Formula	Symmetry	Case	Method	Surface energy [J/m²]
HgBeTe2	P-4m2	(210) surface	r2SCAN+rVV10	0.4
Ag3AlO4	P-43n	(100)-oriented surface	r2SCAN	0.7
MgAu2Ga	P6_3/mmc	(11-22)-oriented surface	r2SCAN	1.0
AuRhS2	R-3m	(01-12)-oriented surface	r2SCAN+rVV10	0.8